Mo1 O6 Ta2 Ti1 (R3) was studied in MACE-MPA-0 (machine-learned potential) (remark: doubtful: it relaxed to a cell whose proportions differ from the given one's by over 8%), where its volume equals 11.9 Å³/atom.

Within LDA, VAl4 (I4/m) is found to have a volume of 14.5 Å³/atom.

Cu1 Ta2 W5 (Pm) was studied in HSE03, where its volume equals 15.9 Å³/atom.

Br5 Li2 Ni1 (Cm) ((010) biaxial strain, ε = -0.8%) was studied in PBEsol, where its volume equals 24.3 Å³/atom.

Within PBEsol, Ga1 In1 O8 Ta2 (Cm) is found to have a volume of 13.4 Å³/atom.

Pb2 Se1 Te4 Zn3 (Immm) was studied in SevenNet-0 (machine-learned potential), where its volume equals 27.9 Å³/atom.

Within PBEsol, C1 Ge2 Si2 (Imm2) (under 8 GPa) is found to have a volume of 15.8 Å³/atom.

Al1 B1 N2 (P-4m2) ((110) biaxial strain, ε = +3%) was studied in PET-OMat-S (machine-learned potential), where its volume equals 8.4 Å³/atom.

Within PBEsol, Cu5In2Sn2 (P-3m1) (at 0.5 GPa) is found to have a volume of 18.4 Å³/atom.

Within PBEsol, SnPbMg2Se2Te2 (P3m1) (-3% biaxial strain in the (0001) plane) is found to have a volume of 29.5 Å³/atom.

Mg1 S1 Se1 Te2 Zn3 (Cm) was studied in MACE-MPA-0 (machine-learned potential), where its volume equals 26.6 Å³/atom.

Te3 Y8 (R-3m) (under 4 GPa) was studied in PBEsol, where its volume equals 28.3 Å³/atom.